DFT results

At the r2SCAN on r2SCAN+rVV10 geometries level, an O atom (bonded to C; accepting an H bond from O) of intact adsorbed CO2 on hydroxylated monoclinic HfO2(001), with 7.6 bridging OH per nm² (coverage 0.95 per nm²) (remark: a bond of the surface opens) shows a Bader charge of O (ground state) of -1.22 e, a Bader charge of O (with the core hole, counting its charge) of -0.68 e and an adsorbate's gain of Bader electrons with the core hole (which overstates the charge transfer) of 0.36.

According to r2SCAN, Hf on In's site next to Zn on In's site in bixbyite In2O3 (space group Ia-3) (charge 0, on the In site with 6 O at 2.13 to 2.23 Å and the In site with 6 O at 2.18 Å, atom: O with 1 Hf at 2.12 Å, 2 In at 2.13 to 2.19 Å and 1 Zn at 2.24 Å, 2.1 Å from the defect) has a Bader charge of O (ground state) of -1.31 e and a change in the Bader charge of O (from the perfect crystal) of -0.02 e.

According to r2SCAN on r2SCAN+rVV10 geometries, a surface O atom (bonded to Sn, and to W of the adsorbate; 0.1 Å above the adsorbate-free surface's top heavy atom) beside the adsorbed product of the step O-H* + WF6 → O-WF5* + HF on hydroxylated rutile SnO2(110), with 4.7 terminal OH and 4.7 bridging OH per nm² (coverage 0.78 per nm²) (remark: the product may have lower forms) has a Bader charge of O (ground state) of -1.05 e and a Bader charge of O (with the core hole, counting its charge) of -0.67 e.

At the r2SCAN level, Ag on Zn's site next to Sn on Zn's site in wurtzite ZnO (space group P63mc) (charge +1) shows a Bader charge of O (one atom 3.5 Å from the defect's centre) of -1.28 e, a Bader charge of Zn (one atom 4.0 Å from the defect's centre) of 1.23 e, a Bader charge of Zn (mean over 2 atoms 4.2 Å from the defect's centre) of 1.28 e, a Bader charge of O (one atom 4.4 Å from the defect's centre) of -1.26 e, a Bader charge of Zn (mean over 2 atoms 4.4 Å from the defect's centre) of 1.27 e and a Bader charge of O (mean over 2 atoms 4.9 Å from the defect's centre) of -1.27 e.

According to r2SCAN on r2SCAN+rVV10 geometries, a surface O atom (bonded to 3 Ti, and to Hf of the adsorbate; 1.2 Å below the adsorbate-free surface's top heavy atom) beside reacted Hf(NMe2)4 (split into C6H18HfN3 (on O and Ti) and C2H6N (on Ti)) on clean (110) face of TiO2 in the rutile structure (surface coverage 0.87 nm⁻²) (remark: other products may be lower) has a Bader charge of O (ground state) of -1.26 e and a Bader charge of O (with the core hole, counting its charge) of -0.81 e.

At the r2SCAN level, Ca on the Al site neighboring Si on the Al site (CaAl–SiAl) in alpha-Al2O3 (space group #167) (charge state -2) shows a Bader charge of O (one atom 1.1 Å from the defect's centre) of -1.65 e, a Bader charge of O (one atom 1.9 Å from the defect's centre) of -1.69 e, a Bader charge of O (mean over 2 atoms 2.5 Å from the defect's centre) of -1.67 e, a Bader charge of O (mean over 2 atoms 2.6 Å from the defect's centre) of -1.64 e, a Bader charge of Al (one atom 2.9 Å from the defect's centre) of 2.47 e and a Bader charge of O (one atom 3.0 Å from the defect's centre) of -1.64 e.

According to r2SCAN, Na on the Sr site (NaSr) in tetragonal SrTiO3 (charge -1, atom: O with 2 Ti at 1.92 to 1.95 Å, 1 Na at 2.71 Å and 3 Sr at 2.73 to 2.84 Å, 2.7 Å from the defect) has a Bader charge of O (ground state) of -1.29 e and a change in the Bader charge of O (from the perfect crystal) of 0.02 e.

At the r2SCAN on r2SCAN+rVV10 geometries level, a surface O atom (bonded to H and Si, and to Al of the adsorbate; level with the adsorbate-free surface's top heavy atom) beside intact adsorbed AlEt3 on dried a-SiO2 slab with a free OH coverage of 1.4 nm⁻² and strained Si exposed at the surface (surface coverage 0.69 nm⁻²) (remark: one small patch, and a learned potential made the glass; the surface is metastable, as it has a lower form; at best metastable, as a reacted form is lower) shows a Bader charge of O (ground state) of -1.50 e and a Bader charge of O (with the core hole, counting its charge) of -1.06 e.